DFT results

According to DFT-HSE06, Co substituting for Cu in CuZrP2 in P4/nmm (1 in 8) has a substitution energy of 0.0 eV.
According to DFT-HSE06, the S_Se defect in ordered YTe0.5Se0.5 in P6_3/mmc (site fraction 1/8) has a substitution energy of -0.5 eV.
According to DFT-PBEsol, the As_Co defect in Heusler MnCo2Sn (site fraction 1/16) has a substitution energy of 2.2 eV.
According to r2SCAN+rVV10, the Cu_Ni defect in CaNi2Zn3 in P6/mmm (site fraction 1/12) (remark: doubtful: it includes the strain energy of another functional's geometry) has a substitution energy of 0.3 eV.